Computed values

Crystal, Space group, measured, Method, Remark, Result
demicheleite-(I) (BiSI), Pnma, -, r²SCAN+rVV10, -, elastic constant (C44) 22.9 GPa; elastic constant (C55) 5.2 GPa; elastic constant (C66) 9.2 GPa
Mg₃CoAl₃Ge₂, P-62m, -, r2SCAN, -, colour CIELAB (L*) 83; colour CIELAB (a*) -2; colour CIELAB (b*) -1; colour CIELAB (C*) 2
AgZnAl, P3m1, -, r2SCAN, -, field gradient Vzz (Al) -0.77 ×10²¹ V/m²; field gradient's asymmetry (Al) 0.00; quadrupole coupling size (Al) 2.74 MHz; highest NQR line (Al) 0.822 MHz
Mg₆InSn₂, Immm, -, r2SCAN, -, interband ε2 (0.5 eV) 60; interband ε2 (0.75 eV) 36; interband ε2 (1 eV) 26; interband ε2 (1.25 eV) 30; interband ε2 (1.5 eV) 24; interband ε2 (2 eV) 30
Na₃Gd(CO₃)₃, Ama2, -, r2SCAN, -, other spins edge below the valence band top 0.12 eV; other spins edge above the conduction band bottom 1.09 eV
pyrochlore lutetium pyrogermanate, -, -, r2SCAN, -, field gradient Vzz (Lu) -29.2 ×10²¹ V/m²; field gradient's asymmetry (Lu) 0.00; quadrupole coupling size (Lu) 2462 MHz; highest NQR line (Lu) 528 MHz; field gradient Vzz (Ge) 1.89 ×10²¹ V/m²; field gradient's asymmetry (Ge) 0.00
C₈H₁₂O₂, P2₁, -, r²SCAN+rVV10, -, hole mass (along b) 1.8 m_e
Sr₂Pt₄BiSb₃, P-4m2, -, r2SCAN, -, colour CIELAB (L*) 77; colour CIELAB (a*) -3; colour CIELAB (b*) 19; colour CIELAB (C*) 19
Zr6FeCo5, Cmmm, -, r2SCAN, -, states at the Fermi level per eV per atom of its element (Zr 4d) 0.60; states at the Fermi level per eV per atom of its element (Fe 3d) 0.34; states at the Fermi level per eV per atom of its element (Co 3d) 0.20
Ba₅In₅Si, P-6m2, -, r2SCAN, -, mean Bader basin volume (Ba) 32.4 Å³; mean Bader basin volume (In) 33.4 Å³; mean Bader basin volume (Si) 60.3 Å³
Fr₂K(CO₃)₂, C2/m, -, r2SCAN, -, net spin moment (with spin-orbit coupling) 1.00 μB per formula unit
PrGdV₂O₈, I-4m2, -, r²SCAN shifted to the HSE06 gap, 4f levels left out, onset of direct absorption at 1 per μm 4.79 eV; calculated onset above band gap 0.30 eV; onset of direct absorption at 10 per μm 5.21 eV; direct absorption at 589 nm 0.00 per μm; efficiency of an ideal solar cell 0.5 μm thick by direct absorption 0.0 %
CsMoO₂(PO₄), Fddd, -, r2SCAN, -, "electrons per atom (filled shells, O 2p) 4.9; band centre from the valence band top (filled shells, O 2p) -2.49 eV"
KCa(NH₂)₃, P2₁/c, -, r2SCAN, -, electron mass (at 7° from the normal to the ab plane) 0.44 m_e; electron mass (along b) 0.52 m_e; electron mass (at 7° from a) 0.53 m_e
KLiSO4, P31c, KLiSO4 (P63): density 2.393 g/cm³, r2SCAN, -, shear modulus 12.1 GPa; Young's modulus 32.9 GPa; Poisson ratio 0.36; density 2.40 g/cm³; hydrostatic bulk modulus 39.4 GPa; universal anisotropy index 6.2
rubidium, I4₁/amd, "Rb (Im-3m): plasma energy 3.65 eV (from optical plasma edge, core polarisation neglected)", r2SCAN, -, unscreened plasma energy of free electrons 3.72 eV; lowest plasmon 3.24 eV; width of clear window above plasmon 13.78 eV; plasmonic quality −ε1/ε2 at 633 nm 5.6; sunlight absorbed by an opaque piece 16 %; daylight through a 10 nm film 95 %